Computed values

hexagonal gallium nitride, In–vacancy defect pair (In$_\text{Ga}$–V$_\text{Ga}$), charge -1, spin 1, about Cs symmetry, nucleus: Ga with 4 N at 1.92 to 1.96 Å, 1.92 Å from the atom with the most spin, mean of 2 alike by PBEsol on HSE06 geometries (remark: the isotropic part lacks core polarization) → isotropic ⁶⁹Ga hyperfine coupling a -41.4 MHz, axial ⁶⁹Ga hyperfine coupling b (A∥ = a + 2b) 0.59 MHz
β-Ga2O3 (space group C2/m), N on O's site next to Zn on Ga's site, charge +2, spin 1, on the Ga site with 4 O at a mean 1.84 Å and the O site with 3 Ga at a mean 1.91 Å, about C1 symmetry, nucleus: Ga with 5 O at 1.89 to 2.05 Å, 3.05 Å from the atom with the most spin by PBEsol on HSE06 geometries (remark: the ground state is unsure; the isotropic part lacks core polarization) → isotropic ⁶⁹Ga hyperfine coupling a 13.9 MHz, axial ⁶⁹Ga hyperfine coupling b (A∥ = a + 2b) 2.15 MHz
zinc-blende gallium arsenide (space group F$\bar{4}$3m), C–vacancy defect pair (C$_\text{As}$–V$_\text{As}$), charge +1, spin 1/2, about Cs symmetry, nucleus: Ga with 1 C at 1.98 Å and 2 As at 2.46 Å, 4.74 Å from the atom with the most spin by PBEsol on HSE06 geometries (remark: this charge is never the stable one; the isotropic part lacks core polarization) → isotropic ⁶⁹Ga hyperfine coupling a 33.1 MHz, axial ⁶⁹Ga hyperfine coupling b (A∥ = a + 2b) 4.66 MHz